Heusler UNi2In; GGA-PBEsol; DOS near E_F (about ±0.2 eV): 1.501 states/eV per atom; ⟨v_F⟩: 1.888 10⁵ m/s
(110)-oriented SrCaAuAl surface (Amm2, No. 38), 9.4 Å film; r2SCAN+D3(BJ)+SOC; DOS near E_F (about ±0.2 eV): 0.723 states/eV per atom
(11-20)-oriented MgNi4P2 surface (R-3m, No. 166), 9.4 Å film; r2SCAN+rVV10; DOS near E_F (about ±0.2 eV): 0.602 states/eV per atom
Sr5Ca2 (C2/m, No. 12); HSE; DOS near E_F (about ±0.2 eV): 1.094 states/eV per atom
(100)-oriented SrZn2Ge2 surface (P4/nmm, No. 129), 4.3 Å film; r2SCAN+SOC (remark: doubtful); DOS near E_F (about ±0.2 eV): 0.500 states/eV per atom
Mn3Sb, (111) film, about 9 Å thick, with Fe for the outermost Mn; PBEsol+SOC; DOS near E_F (about ±0.2 eV): 0.729 states/eV per atom; highest spin moment of any atom: 2.300 Bohr magnetons; maximum on-site orbital magnetic moment (absolute value): 0.068 Bohr magnetons
(110)-oriented Pd3CuZn surface (Cmcm, No. 63), 7.9 Å film; GGA-PBEsol (remark: doubtful); DOS near E_F (about ±0.2 eV): 0.600 states/eV per atom
VPd7 (I4/mmm); r2SCAN+rVV10; DOS near E_F (about ±0.2 eV): 0.851 states/eV per atom
(110)-oriented Ir2InGa surface (P4/mmm, No. 123), 12.6 Å film; HSE12s+SOC; DOS near E_F (about ±0.2 eV): 0.424 states/eV per atom
Au3Cu2, (001) film, about 13 Å thick ({111} on the underlying tetragonal axes), with Zn for the outermost Au; HSE; DOS near E_F (about ±0.2 eV): 0.224 states/eV per atom
Au2Sn3 (R-3c), (11-20) surface, 10.9 Å film; GGA-PBEsol; DOS near E_F (about ±0.2 eV): 0.500 states/eV per atom
Ir2CoZn, (110) film, about 8 Å thick, with Fe for the outermost Co; r²SCAN; DOS near E_F (about ±0.2 eV): 0.774 states/eV per atom; spin polarization near the Fermi level: -12.81 %; highest spin moment of any atom: 3.243 Bohr magnetons
(110)-oriented Ba4Mg3Ag surface (P4/mmm, No. 123), 5.9 Å film; GGA-PBEsol; DOS near E_F (about ±0.2 eV): 1.182 states/eV per atom
(100)-oriented SrAu2Zn2 surface (P4/nmm, No. 129), 9.0 Å film; GAM (remark: doubtful: the k-mesh, or the interpolation on it, may be too coarse); DOS near E_F (about ±0.2 eV): 0.445 states/eV per atom
(100)-oriented UCuPO surface (P4/nmm, No. 129), 3.7 Å film; rVV10; DOS near E_F (about ±0.2 eV): 0.954 states/eV per atom; spin polarization near the Fermi level: 92.49 %; highest spin moment of any atom: 1.613 Bohr magnetons
LaAlGe2 (Cmcm), (001) surface, 11.8 Å film; HSE; DOS near E_F (about ±0.2 eV): 0.356 states/eV per atom